First-principles data

alpha-sodium monouranate, (100) surface plane, 8.5 Å film by PBEsol+U+D3(BJ) => calculated Eg 2.44 eV
tetragonal PdSe (palladium(II) selenide) (P42/mmc) by v2-sregTM => calculated Eg 0.00 eV; vs observed: PdSe (P42/m): band gap 0.2 eV (thermal gap)
trigonal ordered In0.5Ga0.5Se (P3m1), point defect Br(Se) (site 4 of 4), 1 in 16 by LDA (remark: doubtful: the moment doesn't fit the electron count, so bands are partly filled on this k-mesh) => calculated largest spacing between adjacent energy levels near the Fermi level 0.243 eV, calculated highest occupied to lowest unoccupied eigenvalue gap 0.000 eV
monoclinic ordered In0.375Al0.625P0.75As0.25 (Pm), point defect Hg(In) (site 2 of 3), 1 in 6 by SevenNet-l3i5+D3(BJ) (machine-learned potential) => ΔE_sub 0.90 eV
KClF2 (R-3m), (11-20) surface, 6.5 Å film by r2SCAN+D3(BJ)-ATM => electron affinity χ 2.91 eV
monoclinic Fe2CoGaC (P2/m), point defect S(C), 1 in 6 by GAM => near-Fermi-level density of states (DOS, window half-width ≈ 0.4 eV) 0.810 states/eV per atom, spin polarization ratio near the Fermi energy -55.22 %, total spin moment per cell 30.37 μ_B, maximum site-projected spin moment 2.355 μ_B
trigonal Hf3S5Te (P31m) by r2SCAN+D3(BJ) => unit cell dimension a 6.380 Å, c-axis lattice parameter 6.234 Å
SnMoSe3Te (P3m1), Bi substituting for Te, 1 in 4 by BEEF-vdW => near-Fermi-level density of states (DOS, window half-width ≈ 0.4 eV) 0.329 states/eV per atom
Ta3NbCo8 (P-4m2), neutral Ta vacancy (next to 12 Co and 4 Ta), 24-atom cell, from the pure elements by PET-OMat-S (machine-learned potential) => defect formation enthalpy ΔHf 2.54 eV
rhombohedral Ca2NiCu (R3m), (11-20) surface plane, 6.1 Å film by r2SCAN => ⟨dNN⟩ 2.608 Å, geometric slab thickness excluding atomic radii 4.060 Å, minimum nearest-neighbour distance 2.289 Å
RaBe2P2 (I4/mmm), (100) surface, 11.3 Å film by r2SCAN+D3(BJ)-ATM => ionization potential (IP) 3.94 eV
hexagonal Hf2ZnC (P63/mmc), (10-10) surface plane, 5.6 Å film by PBEsol => surface formation energy 2.10 J m-2